First-principles data

Rh2NpGe2 (space group I4/mmm), uniaxial ε_[001] = +4.5%, ε⊥ = 0 / LDA / electronic density of states near the Fermi level (within about 0.2 eV) 2.105 states/eV per atom / spin polarization P close to the Fermi level 78.17 % / highest spin magnetic moment among all atomic sites 3.627 Bohr magnetons / E_strained − E_unstrained 24.16 meV/atom / stress along the uniaxial loading direction (positive for tension) 9.638 GPa